Crystal; System; Functional; Remark; Result
an O vacancy near the interface of SiO2 on Si0.75Ge0.25(001) strained to Si; 0.9 Å into the Si0.75Ge0.25 from interface 1, total charge 0, reaction: Si-Si + H2O → Si-OH + H-Si; DFT-r2SCAN; "one path at one site in one model; the bonds that change differ from those named; not checked against measurements"; "E_TS − E(site⁰) − E(H2O, gas) 0.25 eV; energy change from the isolated neutral site and gaseous H2O to the final state -1.26 eV"
a regular Al-O bond near the interface of Al2O3 on 4H-SiC(0001); 1.3 Å into the amorphous Al2O3 from interface 1, the Si face, (0001), of 4H-SiC against Al2O3, total charge 0, reaction: Al-O + H2O → Al-OH + H-O; DFT-HSE06; "one path at one site in one model; an end point may not be fully relaxed; r2SCAN's zero-point terms may not suit the hybrids; not checked against measurements"; E_TS − E(site⁰) − E(H2O, gas) 1.09 eV
normal Hf-O bond at the orthorhombic HfO2(100)/amorphous SiO2 interface; 0.6 Å into the orthorhombic HfO2 from interface 1, total charge 0, reaction: Hf-O + H2O → Hf-OH + H-O; r²SCAN+rVV10; "one path at one site in one model; a route with other bond changes is lower; not checked against measurements"; E_TS − E(site⁰) − E(H2O, gas) 0.01 eV